a mean-field microkinetic model on rev-vdW-DF2 (worse than guessing on published processes) run on thermal ALD of Mo on Mo(110) using CpMo(CO)3H followed by O2 and then NH3, doses: 10 Pa for 2 s then 100 Pa for 10 s then 100 Pa for 10 s, with 5 s purges (remark: this model missed its lab check; the model has no sink for the precursor's carbon, so any that stays limits growth; saturation is unsure, as dense layers rebuild the surface; self-limited growth) finished: net Mo growth per cycle (400 °C) = 3.8 atoms/nm²